Calculated properties

Within r²SCAN ΔSCF on HSE06 geometries, a Si atom (bonded to 1 H at 1.46 Å, 1 O at 1.64 Å and 2 Si at 2.33 to 2.35 Å; 0.7 Å into the Si from the interface) in a stack of Si(001)–SiO₂ interface model 3 (remark: atoms' shifts narrowly missed their lab check; one small model of the interface; the frozen core made Si's shifts 12% too large in test molecules) is found to have a ΔBE(Si 2p) vs. the mean in the Si interior of 0.99 eV.